Simulation summary

amorphous Al₂O₃ with an areal fluorine density of 7.2 atoms/nm², etch step *AlF + *O + HF(g) + H2O(g) → *AlF-F + *O-H + H2O(g) (HF splitting its H-F bond over AlF and O, with H2O as the proton's relay), one Al at the site, coordinated before reaction to one F (1.78 Å) and four O (1.80, 1.88, 1.88, 1.88 Å), cell area 1.11 nm² | rev-vdW-DF2//r2SCAN+rVV10 (remark: not checked against measurements; a surface atom is also pulled from its site; one patch of a glass that a learned potential made; one site of one small amorphous model; the surface is metastable, as it has a lower form) | ΔE (separated reactants → separated products): -1.35 eV | energy of the adsorbed products relative to the separated reactants: -2.27 eV | desorption energy of the gas-phase product: 0.92 eV
Ru(101̄0) at a terrace loading of 1.1 F/nm², etch step *RuO2F + *F → RuO2F2(g) (the Ru is an adatom, and takes F from the terrace), surface unit cell of 0.92 nm² | r2SCAN+rVV10 (remark: not checked against measurements; its electronic state is in doubt; r2SCAN+rVV10's magnetism here may be an artefact; the initial surface has a lower form) | E_rxn to the adsorbed product state: 0.96 eV